{"compound": "orthorhombic Ga₈Ag₆Pd₂SrBa₃", "space_group": "No. 42", "method": "r2SCAN+SOC", "remark": "doubtful: it includes the strain energy of another functional's geometry", "energy of mixing ΔE_mix (reference states: Ba₂PdAg₃Ga₄ and Sr₂PdAg₃Ga₄, both in space group P4̄m2) [meV per atom]": -1.75}
{"compound": "orthorhombic Ga₈Ag₆Pd₂Sr₃Ba", "space_group": "No. 42", "method": "r2SCAN+SOC", "remark": "doubtful: it includes the strain energy of another functional's geometry", "energy of mixing ΔE_mix (reference states: Ba₂PdAg₃Ga₄ and Sr₂PdAg₃Ga₄, both in space group P4̄m2) [meV per atom]": 0.101}